{"compound": "In₈TeSSe₆", "space_group": "Cm", "system": "substitutional Zn impurity at the In site (site 4 of 8), x_Zn = 12.5%", "method": "PBE+D3", "calculated gap between filled and empty levels [eV]": 0.000}
{"compound": "rutile-type silicon(IV) oxide", "system": "substitutional P impurity at the O site, 1 out of 16", "method": "PBE0@PBE", "calculated gap between filled and empty levels [eV]": 2.896, "net spin moment of the cell [μB]": 1, "largest spin moment on one atom [μB]": 0.344}
{"compound": "alpha-trilithium antimonide", "system": "substitutional Cd impurity at the Li site (9-fold site), 1 out of 18", "method": "PBEsol", "calculated gap between filled and empty levels [eV]": 0.000}
{"compound": "GeSi5N8", "space_group": "Pm", "system": "neutral N interstitial, 28-atom cell", "method": "PBE0@PBE", "calculated gap between filled and empty levels [eV]": 2.926, "net spin moment of the cell [μB]": 1, "largest spin moment on one atom [μB]": 0.182}
{"compound": "ordered In₀.₇₅Ga₀.₂₅P", "space_group": "Amm2", "system": "substitutional Ti impurity at the In site (site 2 of 2), 1 out of 12", "method": "HSE06", "calculated gap between filled and empty levels [eV]": 1.207, "net spin moment of the cell [μB]": 1, "largest spin moment on one atom [μB]": 0.721}
{"compound": "HfSn₃S₈", "space_group": "Cm", "system": "neutral S vacancy (site 1 of 8), simulation box of 24 atoms", "method": "r2SCAN", "calculated gap between filled and empty levels [eV]": 0.000}
{"compound": "ZrPI", "system": "neutral Zr-on-I antisite in a sheet, 36-atom cell", "method": "PBE0@PBE", "calculated gap between filled and empty levels [eV]": 1.269, "net spin moment of the cell [μB]": 1, "largest spin moment on one atom [μB]": 0.240}
{"compound": "Al₃NPAs", "space_group": "P3m1", "method": "LAK", "calculated gap between filled and empty levels [eV]": 0.067}
{"compound": "trigonal GST147", "system": "neutral Te vacancy (site 2 of 4), simulation box of 36 atoms", "method": "LDA", "calculated gap between filled and empty levels [eV]": 0.057}
{"compound": "GeSb₂S₄", "space_group": "R3m", "system": "substitutional Sn impurity at the Sb site (site 1 of 2), 1 out of 8", "method": "rev-vdW-DF2", "calculated gap between filled and empty levels [eV]": 0.000}
{"compound": "BiSb₃Te₆", "space_group": "P1", "system": "neutral Te-on-Sb antisite (site 1 of 3), simulation box of 30 atoms", "method": "r2SCAN+D3(BJ)", "calculated gap between filled and empty levels [eV]": 0.000}
{"compound": "ordered GaSe₀.₇₅S₀.₂₅", "space_group": "P3m1", "system": "neutral S vacancy, simulation box of 32 atoms", "method": "HSE06@PBE", "calculated gap between filled and empty levels [eV]": 0.705}
{"compound": "Ga2AlAs3", "space_group": "P3m1", "system": "neutral Al vacancy, 54-atom cell", "method": "HSE06", "remark": "doubtful: the step to a band edge, which was taken from another method's bands, may not hold here", "calculated gap between filled and empty levels [eV]": 0.102}
{"compound": "ordered RuGe₀.₅Si₀.₅", "space_group": "P2₁", "system": "neutral C interstitial, simulation box of 32 atoms", "method": "PBE", "calculated gap between filled and empty levels [eV]": 0.000}
{"compound": "ordered Ge₀.₈₇₅Sn₀.₁₂₅", "space_group": "P3m1", "system": "biaxially strained by +3% in the (0001) plane", "method": "RPBE", "calculated gap between filled and empty levels [eV]": 0.000}
{"compound": "CdHg₂ZnTe₄", "space_group": "I4̄", "method": "PBE", "calculated gap between filled and empty levels [eV]": 0.096}